{"compound": "Cd4SnGeO8", "space_group": "C2/m", "system": "+1.5% biaxial strain in the (010) plane", "method": "PBEsol", "remark": "without LO-TO splitting", "highest Γ-point phonon frequency [cm-1]": 602}